Simulation summary

According to r²SCAN+U, quasi-harmonic to first order, ScCrTeO6 [P-31c] has a r2SCAN+U mean linear CTE at 300 K of 5.5 ppm/K, a r2SCAN+U mean CLTE, 300 K to 1000 K of 7.0 ppm/K, a mean Grüneisen coefficient at 300 K using Hubbard-corrected r2SCAN of 1.05, an αK_T at 300 K from r²SCAN+U of 2.76 MPa/K, an axial thermal expansivity α_a at 300 K using r2SCAN with a Hubbard U correction of 4.4 ppm/K and an axial thermal expansivity α_b (r²SCAN+U, T = 300 K) of 4.4 ppm/K.
At the hybrid DFT (HSE06) level, Hf6RuMo11O48 [Cm] shows a computed smallest direct gap of 3.39 eV.
At the DFT (r2SCAN) level, the (101) surface of CuIn3 [P21/m] shows a surface energy σ of 0.47 J m-2.
According to the study of adsorption in the RPA (on RPBE's orbitals and structures), WNiP2 (0001) [P63/mmc] has a RPA site-preference energy of CO (top minus best other site) of -0.32 eV.